formula & space group & system & functional & E_vac − E_VBM [eV] \\
\hline
monoclinic In2PSb (010) & Cm & 6.6 Å slab & HISS+SOC & 5.42 \\
monoclinic ZnBi2O4 (010) & C2/m & 5.1 Å slab & PBEsol & 5.00 \\
rhombohedral scandium bromide (ScBr3) & R-3 & 2D slab, thickness of 3 layers & HSE12 & 8.26 \\
BiVO4 & C2 & (100) surface, 6.3 Å film & r2SCAN & 8.22 \\